Formula & Symmetry & Case & Theory & Remark & Specific surface energy [J/m^2] \\
\hline
Ba$_{2}$SnBi$_{2}$ & #127 & (100) surface, 12.6 Å film & HSE06 & doubtful: it includes the strain energy of another functional's geometry & 0.4 \\